Computed values

crystal & case & functional & remark & result \\
\hline
a free-standing (010) film of 6 cation layers cut from polar orthorhombic (Pca21) ZrO2 & polar axis c, at +3% biaxial strain, bare & r2SCAN+rVV10 & not checked against measurements; it may have no barrier to the lower form; only metastable & fraction of the bulk polar displacement present at the slab centre, along the bulk polar direction 130 %; size of the in-plane polar shift between the cation and anion sublattices in the middle of the film 0.326 Å; unsigned cation–anion polar displacement along the film normal at mid-thickness 0.000 Å \\
unsupported 5-cation-layer (111) slab cleaved from ferroelectric o-HfO$_2$ (Pca21) & polar c axis, coverage of 1 NH$_3$ per 45 Å² on each face & r2SCAN+rVV10 & not checked against measurements & fraction of the bulk polar displacement present at the slab centre, along the bulk polar direction 76 %; size of the in-plane polar shift between the cation and anion sublattices in the middle of the film 0.219 Å; cation off-centering with respect to the anion sublattice in the middle of the film, toward the positive face 0.069 Å \\
a free-standing (110) film of 8 cation layers cut from polar orthorhombic (Pca21) Hf0.5Zr0.5O2 & polar axis c, Hf and Zr in alternate planes, 2×1 cell, bare & r2SCAN+rVV10 & not checked against measurements & fraction of the bulk polar displacement present at the slab centre, along the bulk polar direction 97 %; size of the in-plane polar shift between the cation and anion sublattices in the middle of the film 0.281 Å; unsigned cation–anion polar displacement along the film normal at mid-thickness 0.000 Å \\
freestanding (11$\bar{2}$0)-oriented film of wurtzite ZnO (P63mc, 5 cation layers thick) & bare surfaces & r2SCAN+rVV10 & not checked against measurements & fraction of the bulk polar displacement present at the slab centre, along the bulk polar direction 104 %; size of the in-plane polar shift between the cation and anion sublattices in the middle of the film 0.649 Å; unsigned cation–anion polar displacement along the film normal at mid-thickness 0.000 Å \\